DFT results

At the transition-state theory on HSE06-D3(BJ)//r2SCAN+rVV10 level, the reaction O-Co(C5H5)* + NH3 → O-Co(NH2)* + CpH (co-reactant's ligand exchange; following O-H* + CoCp2 → O-Co(C5H5)* + CpH; the grafted Co is bonded to one O and one OH of the surface) on α-cristobalite SiO2(101) with 4.9 single silanols per nm² (1.63 nm² cell) (remark: r2SCAN+rVV10 missed its lab check on barriers; a spin crossing wasn't calculated; its electronic state is in doubt; the products lie above the transition state; the reference surface isn't in its lowest form) shows a log rate (base 10, s⁻¹ per free site) with the gas at 1 Torr as the initial state, at 300 °C of -5.9 and a log rate (base 10, s⁻¹ per free site) with the gas at 1 Torr as the initial state, at 400 °C of -5.0.
At the r²SCAN level, an O atom (neighbours Ga at 1.84 Å (which has 4 O), Zn at 1.87 Å (4 O), Ga at 1.95 Å (3 O); 3.39 Å from the defect) at an O vacancy holding one H (charge -1; as H on metal; the missing O was bonded to 1 Ga and 3 Zn; nearest metals Zn at 1.9 Å, Zn at 2.0 Å, Ga at 2.1 Å, Zn at 2.7 Å and Ga at 2.8 Å) in amorphous mixed oxide of indium, gallium and zinc in the atomic proportions 1:3:6 (remark: not checked against measurements; a learned potential made the glass; metals trap two of the electrons, and in HSE06 such forms are almost never as stable as charge +1; without the cell's charged background, about 0.2 eV higher per unit of positive charge; with the core hole its sign may differ) shows an O 1s XPS binding energy shift (initial-state approximation) referenced to the mean of all O sites in the defect-free film of -0.14 eV and an initial-state O 1s core-level shift (CLS) from the same atom's binding energy in the pristine structure of -0.59 eV.
According to HSE06, a Cu–S defect pair (Cu_Zn–S_O) in B4 ZnO (charge 0, spin 1/2, about Cs symmetry, nucleus: O with 4 Zn at 1.98 to 1.99 Å, 2.85 Å from the atom with the most spin) has a Fermi contact hyperfine coupling a_iso of ¹⁷O of -4.09 MHz, an anisotropic part b of the ¹⁷O hyperfine interaction (A∥ = a_iso + 2b) of -1.57 MHz, a C_Q(¹⁷O) of 0.42 MHz, an asymmetry parameter η of 0.07, a ∫(ρ↑ − ρ↓) dV over the atom's Voronoi cell of 0.008 electrons and a PAW-sphere s spin population of the atom of 0.001 electrons.
According to r²SCAN, an O atom (bonded to 1 In and 2 Ga at 1.82 to 2.13 Å) in amorphous In-Ga mixed oxide with a molar In-to-Ga ratio of 1:5 (pristine, quenched model 4) (remark: such values missed their lab check; a learned potential made the glass) has a C_Q (e²qQ/h) of ¹⁷O of 4.99 MHz and an electric field gradient asymmetry parameter of 0.84.